{"compound": "LaThTeBr5", "space_group": "Pm", "method": "rev-vdW-DF2", "net moment [μB/atom]": 0.0}
{"compound": "barium gold arsenide (Ba₂AuAs)", "space_group": "R-3m", "method": "r²SCAN", "net moment [μB/atom]": 0.0}
{"compound": "yttrium iron cobalt boride (YFe₃CoB)", "space_group": "P6/mmm", "method": "r²SCAN", "net moment [μB/atom]": 0.0, "lab value": "saturation moment per atom 1.02 μB"}
{"compound": "PtBe₄Al intermetallic", "space_group": "F-43m", "method": "r²SCAN", "net moment [μB/atom]": 0.0}
{"compound": "lutetium osmium germanide (Lu₆Os₇Ge₅)", "space_group": "P-62m", "method": "r²SCAN", "net moment [μB/atom]": 0.0}
{"compound": "Sr₈LaMn intermetallic", "space_group": "P-3m1", "method": "r²SCAN", "net moment [μB/atom]": 0.1}
{"compound": "cesium nickel oxide (Cs₄NiO₅)", "space_group": "C2/m", "method": "r²SCAN+U", "remark": "the magnetic order is undecided", "net moment [μB/atom]": 0.1}
{"compound": "potassium gadolinium selenide (KGdSe₂)", "space_group": "R-3m", "method": "r²SCAN", "net moment [μB/atom]": 0.0}
{"compound": "GeO₆Si₂", "space_group": "I2₁2₁2₁", "method": "r²SCAN", "net moment [μB/atom]": 0.0}
{"compound": "Cs2PdP2", "space_group": "Cmcm", "method": "r²SCAN+rVV10", "net moment [μB/atom]": 0.0}
{"compound": "BMg₂N₅", "space_group": "R-3m", "method": "r²SCAN", "net moment [μB/atom]": 0.0}
{"compound": "beta-HfMo₂O₈", "method": "r²SCAN", "net moment [μB/atom]": 0.0}
{"compound": "tantalum vanadium gallium carbide (Ta₃V₂Ga₃C)", "space_group": "P6₃/mcm", "method": "GGA-PBE", "net moment [μB/atom]": 0.0}
{"compound": "KBr", "space_group": "Pm-3m", "method": "r²SCAN+rVV10", "net moment [μB/atom]": 0.0}
{"compound": "half-Heusler MgNiSb", "method": "GGA-PBE", "net moment [μB/atom]": 0.0}
{"compound": "lithium magnesium chloride (LiMgCl₃)", "space_group": "C2/m", "method": "r²SCAN0", "net moment [μB/atom]": 0.0}